Calculated properties

Within WC, cubic perovskite ZrCaO3 is found to have a computed lowest direct bandgap of 3.584 eV.
BaCsSb4 in Pm was studied in PBE, where its minimum distance from Ba to its nearest neighbors equals 3.505 Å and its d_max from Ba to its first coordination shell equals 4.316 Å.
Within r2SCAN, RuO2 in P42/mnm (+1.2% biaxial strain in the (001) plane) is found to have an a of 4.536 Å, a cell length c of 3.086 Å, a density of 6.960 g/cm3, a mean distance to the closest neighbouring atom of 1.951 Å, a minimum distance from O to its nearest neighbors of 1.951 Å and a d_max from O to its first coordination shell of 1.990 Å. In experiments on unstrained RuO2 (P42/mnm), the density is 7.05 g/cm³. In experiments on unstrained RuO2 (tetragonal, P42/mnm), a = 4.51, c = 3.11 Å.
Within PBE0@PBE, a two-dimensional structure of InS is found to have an EA of 3.82 eV.
ordered Ge1.5Sn1.5N4 in P-6 (under 10 GPa) was studied in HSEsol, where its computed band gap equals 2.11 eV.
MoPdGe in P4/nmm was studied in PET-OMAD-S (machine-learned potential), where its formation energy per atom equals -0.17 eV per atom.
TiBiFe2O6 in R3 was studied in PBE, where its magnetic moment equals 0.01 μB per atom.
rutile-type SiO2 was studied in WC (remark: doubtful: it includes the strain energy of another functional's geometry), where its formation energy per atom equals -2.77 eV per atom. Measurements on it find a formation enthalpy of -874.4 kJ/mol, or -3.0207 eV/atom (stishovite, 298 K).
AlFe2Mn in I4/mmm was studied in PBEsol, where its atomic volume equals 11.0 Å^3/atom.
PdCoGeSi in P2_1 was studied in LDA, where its near-Fermi-level density of states (DOS, window half-width ≈ 0.2 eV) equals 0.437 states/eV per atom.
Au2InAlSb4 in P222 (in the AlInGa2Sb4 lattice) was studied in r2SCAN, where its computed band gap equals 0.00 eV.
FeB in Pnma (-1.5% uniaxial strain along [100]) was studied in MS2, where its magnetic moment equals 0.57 μB per atom. Experimentally, unstrained FeB (Pnma) has a saturation moment per atom of 0.56 μB (extrapolated to 0 K).